Computed values

When monoclinic ordered Hf₀.₅Ti₀.₅Se₂ [C2/m] is calculated with r2SCAN+D3(BJ), the formation energy from the elements is -1.42 eV per atom.

When trigonal CaMg₂S₃ [P3̄m1] is calculated with PBEsol+D3 (remark: doubtful: it includes the strain energy of another functional's geometry), the formation energy from the elements is -1.88 eV per atom.

When the tetragonal CoPdZn₂(110) surface [P4/mmm] (6.2 Å thick film) is calculated with PBEsol, the average DOS within approximately ±0.2 eV of the Fermi level is 1.023 states/eV per atom, the spin polarization near the Fermi level is -65.54 % and the largest on-site spin moment is 1.236 μ_B.

When orthorhombic CaZnO₂ [Pnma] is calculated with rigid-ion Morse (force field), the G_VRH is 65.52 GPa, the Young's modulus (Voigt–Reuss–Hill average) is 167.1 GPa, the Poisson's ratio (Voigt–Reuss–Hill average) is 0.275, the longitudinal wave speed cL in a polycrystal is 6.554 km/s, the polycrystalline transverse sound velocity is 3.650 km/s and the elastic Debye temperature θD is 534.5 K.

We ran r2SCAN on substitutional antimony on the iridium site (SbIr) in CsCl-type IrAl (site fraction 1/16) and found that its unit-cell edge length a is 3.021 Å, its mean distance between the dopant and its 8 nearest neighbours is 2.728 Å and its volume change per atom is 2.809 %.

When substitutional tantalum on the titanium site (TaTi) in tetragonal TiAu₂ [I4/mmm] (site fraction 1/9) is calculated with PBEsol, the substitution energy E_sub is 1.32 eV.

When the monoclinic Y₆BSe₃S₂(010) surface [C2/m] (5.9 Å thick film) is calculated with HSE06 (remark: doubtful), the electron work function is 2.55 eV.

When 2H-tungsten ditelluride is calculated with HSE06, the computed minimum direct band gap is 1.352 eV.

We ran HSE12s on substitutional iridium on the ruthenium site (IrRu) (site 1 of 2) in tetragonal Ru₂CoNiAl₄ [P4/mmm] (site fraction 1/8) and found that its average DOS within approximately ±0.4 eV of the Fermi level is 0.167 states/eV per atom.

We ran r2SCAN+D3(BJ) on a neutral interstitial hydrogen atom (Hᵢ) in orthorhombic LuSBr [Pmmn] (24-atom supercell) and found that its total spin moment ms of the cell is 1 μ_B and its largest on-site spin moment is 0.399 μ_B.

When substitutional hydrogen on the oxygen site (HO) (site 3 of 3) in orthorhombic Ta₂O₅ (tantalum pentoxide) [Cmmm] (20% H doping) is calculated with HSE06, the computed largest gap near EF is 3.036 eV and the computed gap between the highest occupied and lowest unoccupied levels is 0.000 eV. In experiments on undoped Ta2O5 (phase not stated), the band gap is 4.0 eV.

When rhombohedral Lu₂O₃ (lutetium oxide) [R3̄c] is calculated with HSE06, the computed band gap is 5.86 eV. In the lab, Lu2O3 (Ia-3) shows a band gap of 5.5 eV.